Computed values

crystal & symmetry & system & measured & theory & calculated minimum direct energy gap [eV] \\
\hline
GaKSe$_4$Sn & I222, no. 23 & structure relaxed with r2SCAN+rVV10 & GaKSe4Sn (γ, cubic, Pa-3): band gap 2.1 eV & G0W0@HSE06 & 3.53 \\